At the harmonic transition-state theory on optB88-vdW//rev-vdW-DF2 level, NiI$_2$* dissociation to NiI* + I* on the NiSi(111) surface exposing both Ni and Si (remark: the same calculation in rev-vdW-DF2 missed its lab check on barriers) shows a log10 of the forward rate constant in s⁻¹ at 200 °C of 11.7, a log10 of the forward rate constant in s⁻¹ at 300 °C of 11.8, a log10 of the forward rate constant in s⁻¹ at 400 °C of 11.9 and a log10 of the reverse reaction rate per site in s⁻¹ at unit coverages and 300 °C of 7.1.